DFT results

HSE06 hybrid DFT run on tetragonal CaBi2O6 (calcium bismuth oxide) (P42/mnm, No. 136) finished: theoretical widest gap near the Fermi level = 0.948 eV, theoretical gap between filled and empty levels = 0.948 eV